{"formula": "In1 O1 P1 Zn1", "sg": "Pmc21, #26", "xc": "HSE06", "remark": "doubtful", "calculated E_g [eV]": 0.4}